Calculated properties

crystal  space group  system  method  result
Co3NiP4  Pm  -  SOGGA  density of states N(E) averaged over approximately E_F ± 0.4 eV 0.561 states/eV per atom
CaAlSi  I4_1md  (100) face, 6.3-Å-thick slab  DFT (LDA)  density of states N(E) averaged over approximately E_F ± 0.2 eV 0.711 states/eV per atom